DFT results

r2SCAN predicts that Cs4AuCuAs2 (C2/m) has a unit cell dimension a of 7.792 angstrom, a unit-cell parameter b of 11.21 angstrom and a lattice parameter c of 6.587 angstrom.
r2SCAN predicts that Al substituting for Fe in Fe2Si3 (P-3m1) (1 in 18) has an electronic density of states near the Fermi level (within about 0.4 eV) of 0.502 states/eV per atom.